Cs2Ba2OTe2 (I4/mmm) | r2SCAN | bulk modulus B_0: 23 GPa
BiNa (P4/mmm, No. 123) | HSE06 | calculated band gap: 0.0 eV [experiment: band gap = 0 eV (L1_0, a metal, no gap)]
MnRe (Pmc21, No. 26) | PBEsol+DMFT at 600 K with a fixed double counting, paramagnetic | band gap of the paramagnetic state from DMFT: 0.0 eV | highest DMFT-calculated instantaneous local moment along the quantization axis: 3.06 μ_B | max. long-lived local moment m_z (DMFT, PM phase): 2.58 μ_B
Ag2Zn3O4 (P1) | r2SCAN | calculated density: 6.55 g/cm3 | formation energy with respect to competing phases: 82 meV per atom | energy of cohesion: 3.45 eV per atom
BiMnRhSe4 (P2/c) | r2SCAN+rVV10 | formation energy per atom: -0.4 eV per atom
Cu3FeO3 (Pca21, No. 29) | r2SCAN+U | E(lowest collinear) − E(noncollinear): 9.0 meV per magnetic atom | frozen-geometry noncollinear (NCL) energy gain: 3.9 meV per magnetic atom | energy gain of the lowest magnetic state found (collinear or noncollinear) over the trial's own order: 9.0 meV per magnetic atom | ΔE = E(FM) − E(lowest order, noncollinear included): 169 meV per magnetic atom
HfTe2Se3 (Cmcm) | r2SCAN+rVV10 | shear modulus μ: 15 GPa | elastic modulus (E): 38 GPa
Bi2O5Tc (P4/ncc, No. 130) | r2SCAN+rVV10 | magnetic moment: 0.0 μB per atom
AlMnSi2 (P21/m, No. 11) | r2SCAN (remark: the magnetic order is undecided) | magnetic moment: 0.0 μB per atom
As2Ba8Cr4Hf5O20Sc2V2 (P4/mmm, No. 123) | PBEsol | formation energy per atom: -2.7 eV per atom
MgSn2VO6 (R3), start: HSE06 | G0W0 from HSE06 | QP energy gap E_g from HSE06-based G0W0: 1.67 eV | G0W0/HSE06 lowest spin-allowed direct bandgap: 1.68 eV | spin splitting of the conduction band edge (HSE06+G0W0): 0.00 eV | VBM exchange splitting ΔE_ex (G₀W₀/HSE06): 0.00 eV
InN3Zn3 (P2/m, No. 10) | r2SCAN | magnetic moment: 0.0 μB per atom